Simulation summary

Calculations on cubic Co2 Pd1 Te4 (Fd-3m, #227) with r²SCAN yield a unscreened plasma energy of free electrons of 2.67 eV, a lowest plasmon of 4.55 eV, a width of clear window above plasmon of 0.00 eV, a sunlight absorbed by an opaque piece of 49 %, a daylight through a 10 nm film of 26 % and a mean interband ε2 from 800 to 2500 nm of 25.
Calculations on triclinic K2 Np3 O14 Se2 (P-1, #2) with r2SCAN+U yield a nearest neighbours (Se–O) of 1.70 Å, a nearest neighbours (Np–O) of 1.78 Å and a nearest neighbours (K–O) of 2.76 Å.
With r²SCAN, we obtain for monoclinic Pd2 Sn4 Y3 (C2/m, #12) an interband ε2 (3 eV) of 14 and an interband ε2 (5 eV) of 8.7.
Calculations on tetragonal Sb1 Si1 Zr1 (P4/nmm, #129) with r²SCAN yield a plasma frequency of 4.36 eV, a rms Fermi velocity of 6.73 ×10⁵ m/s, a resistivity times mean free path of 18.2 ×10⁻¹⁶ Ω m², a lowest plasma frequency of 2.54 eV, a highest plasma frequency of 5.03 eV and a resistivity times mean free path along best axis of 13.8 ×10⁻¹⁶ Ω m².
With r²SCAN, we obtain for tetragonal ordered LaPd2As0.5P1.5 (P-4m2, #115) a quadrupole coupling size (As) of 88.9 MHz and a highest NQR line (As) of 44.4 MHz.
With r2SCAN+rVV10, we obtain for orthorhombic Ni2 Pt1 Rb2 Se4 (Fmmm, #69) an electron mass (along a) of 0.99 m_e, an electron mass (along c) of 1.1 m_e and an electron mass (along b) of 2.2 m_e.
With r2SCAN+rVV10, we obtain for monoclinic Np1 Pb1 S4 Tl2 (P2/m, #10) a mean Bader charge (Tl) of 0.61 e, a mean Bader charge (Pb) of 1.05 e, a mean Bader charge (Np) of 2.01 e and a mean Bader charge (S) of -1.07 e.
Calculations on ZrNbMn (I4mm) with r²SCAN yield a plasma frequency of 3.55 eV, a rms Fermi velocity of 4.06 ×10⁵ m/s, a resistivity times mean free path of 17.1 ×10⁻¹⁶ Ω m², a lowest plasma frequency of 2.68 eV, a highest plasma frequency of 3.92 eV and a resistivity times mean free path along best axis of 14.3 ×10⁻¹⁶ Ω m².
Calculations on Y2Mg3Pd4 (P-3m1) with r²SCAN yield a plasma frequency of 5.15 eV, a rms Fermi velocity of 6.36 ×10⁵ m/s, a resistivity times mean free path of 12.3 ×10⁻¹⁶ Ω m², a lowest plasma frequency of 4.83 eV, a highest plasma frequency of 5.31 eV and a resistivity times mean free path along best axis of 11.4 ×10⁻¹⁶ Ω m².
With r²SCAN, we obtain for tetragonal Ge1 Ir1 K1 (P4/nmm, #129) a volume of 24.1 Å³ per atom.
Calculations on monoclinic ordered K0.5Na1.5ZnGe (Pm, #6) with r²SCAN yield an absorption of a small sphere in water (400 to 700 nm) of 12 μm²/μm³ and an absorption of a small sphere in water (700 to 1350 nm) of 1.4 μm²/μm³.
Calculations on monoclinic C18H8Cl4O2 (C2/c, #15) with r2SCAN + spin-orbit coupling yield a valence spin splitting of 0.00 meV, a valence spin splitting coefficient α of 0.00 eV Å, a conduction spin splitting of 0.00 meV and a conduction spin splitting coefficient α of 0.00 eV Å.